Simulation summary

| formula | system | functional | remark | result |
|---|---|---|---|---|
| gaseous ScBr | - | PBE0-D3(BJ) | a ground state's spin is unsure | ΔEST (ET − ES) -11.7 kJ mol⁻¹ |
| gaseous NiCl2(PMe3)2 | - | ωB97M-V//PBE0-D3(BJ) | a ground state's spin is unsure | ΔEST (ET − ES) 12.0 kJ mol⁻¹ |
| gaseous RuHCl3 | - | ωB97M-V//ωB97X-D3(BJ) | a ground state's spin is unsure | ΔEST (triplet minus singlet) 3.0 kJ mol⁻¹ |
| gaseous IrH(acac)Cl | acac: acetylacetonate | ωB97M-V//ωB97X-D3(BJ) | - | ΔEST (triplet minus singlet) 31.7 kJ mol⁻¹ |